Computed values

OsBiSe (P2₁/c), (001) surface plane, film thickness 12.0 Å by DFT-r2SCAN -> γ_surf 1.12 J m-2